surface-bound CH3CCHCCH2 on PtSi (011) in the b < a < c axis setting, Si-terminated by optB88-vdW//rev-vdW-DF2 (remark: the same calculation in rev-vdW-DF2 missed its lab check) => formation energy ΔEf with respect to gaseous CH4 and H2 4.17 eV
SiHCl_ads on rhodium (111) by r²SCAN+rVV10//rev-vdW-DF2 (remark: the same calculation in rev-vdW-DF2 missed its lab check; the slab's lower magnetic state isn't used) => ΔEf (vs. SiH4(g), HCl(g), H2(g)) -2.94 eV
CCHCCHC adsorbed on Ru(0001) precovered with 9.8 O per nm², 1.02 nm² cell by r²SCAN+rVV10//rev-vdW-DF2 (remark: the same calculation in rev-vdW-DF2 missed its lab check on clean surfaces; the layer rearranges into a higher form than its reference, and a lower one may exist) => formation energy ΔEf with respect to gaseous CH4 and H2 7.49 eV, E_ads − E_ads(clean surface), positive if weaker 1.93 eV
CHNC adsorbed on Co/Si-terminated CoSi(100) by optB88-vdW//rev-vdW-DF2 (remark: the same calculation in rev-vdW-DF2 missed its lab check) => ΔEf (vs. CH4(g), NH3(g), H2(g)) 3.58 eV
SiHOH_ads on molybdenum (111) by r²SCAN+rVV10//rev-vdW-DF2 (remark: the same calculation in rev-vdW-DF2 missed its lab check) => ΔEf (vs. H2O(g), SiH4(g), H2(g)) -3.34 eV
O/NiSi(111) (Ni/Si termination, Si precoverage 13.0 nm⁻²), 1.16 nm² cell by RPBE//rev-vdW-DF2 (remark: the same calculation in rev-vdW-DF2 missed its lab check on clean surfaces) => formation energy ΔEf with respect to gaseous H2O and H2 -0.99 eV, E_ads − E_ads(clean surface), positive if weaker -0.08 eV
SiClI2/C54-TiSi2(131) (Si/Ti-terminated, axis convention a < b < c) by rev-vdW-DF2 (remark: this method missed its lab check; some starts fell apart, so it may be short-lived) => E_form using HCl, SiH4, HI and H2 gases as references -4.83 eV
PF2O adsorbed on Ir(111) by rev-vdW-DF2 (remark: this method missed its lab check) => E_form using H2O, PH3, HF and H2 gases as references -3.02 eV
dmap adsorbed on Al-terminated θ-CuAl2(001) precovered with 10.9 O per nm², 1.46 nm² cell, dmap: 1-dimethylamino-2-propoxide by r²SCAN+rVV10//rev-vdW-DF2 (remark: the same calculation in rev-vdW-DF2 missed its lab check on clean surfaces; the surface itself rearranges; the layer rearranges into a lower form than its reference; the layer has a lower arrangement that the search missed; may include a further rebuilding of the surface) => E_form using CH4, H2O, NH3 and H2 gases as references 1.74 eV, E_ads − E_ads(clean surface), positive if weaker -0.59 eV
CH(SiI2)CHCHCHCH ring adsorbed on Si/Ti-terminated Ti5Si3(0001) by optB88-vdW//rev-vdW-DF2 (remark: the same calculation in rev-vdW-DF2 missed its lab check; the surface itself rearranges; its magnetic state may differ from rev-vdW-DF2's; the program warned about an electronic state) => E_form using HI, SiH4, CH4 and H2 gases as references 1.25 eV
chlorine-on-oxygen substitutional defect in InGaZnO4 (amorphous, low density, 4.75 g/cm³), at an O site originally bonded to Zn at 1.95 Å, Zn at 2.00 Å, Zn at 2.05 Å, In at 2.06 Å, Fermi level at the conduction band minimum, against ½Cl2 and ½O2 by HSE06 hybrid DFT (remark: a learned potential made the glass; not checked against measurements; one site in one model; includes a lasting rearrangement of the glass) => energy of formation for charge state +1 1.43 eV, energy of formation for charge state -1 1.72 eV
molybdenum mononitride (space group #62), neutral molybdenum vacancy defect (v_{Mo}) by RPBE on r²SCAN geometries (remark: not checked against measurements; the perfect host can distort, which makes this less sure) => formation energy referenced to bulk Mo 0.53 eV